Computed values

decomposition of surface-bound SiH$_3$Br to surface-bound SiH$_2$Br and hydrogen adatom on W(110); rev-vdW-DF2 (remark: it probably has a faster way to split); breaking Si-H bond distance at the TS 1.90 Å; transition-state imaginary-mode wavenumber with immobile slab atoms, sign dropped 306 cm-1; Q$_{ads}$^TS (Bader, net) -0.73 e; zero-point energy contribution to the forward activation barrier -0.03 eV
SiO$_2$/4H-SiC (polar faces, model 4), C atom (bonded to 1 H at 1.11 Å and 3 Si at 1.82 to 1.86 Å; bonded to the added H; 1.4 Å into the 4H-SiC from the interface at the Si face (0001) of 4H-SiC) at a regular C-C bond with added H (charge 0; spin moment 1 μB; 1.0 Å into the 4H-SiC from the interface at the Si face (0001) of 4H-SiC) in a stack; r2SCAN ΔSCF on HSE06 geometries (remark: atoms' shifts narrowly missed their lab check; one small model of the interface; the mean of any spin-split line; the passivant doesn't stay bonded at the defect; the named bond stays whole, and another breaks); C 1s binding energy minus its average over interior sites of the 4H-SiC without the defect -0.34 eV